First-principles data

Crystal & Symmetry & Functional & Result \\
\hline
O & Cmme & rVV10+SOC & calculated E_gap 0.68 eV \\
Ti4InC2O & P-6m2 & MACE-MPA-0 (machine-learned potential) & C44 52.96 GPa; isotropic Poisson ratio (VRH) 0.287; longitudinal wave speed cL in a polycrystal 6.804 km/s; transverse sound velocity vt of the polycrystalline aggregate 3.717 km/s; θD from the mean sound velocity 530.0 K \\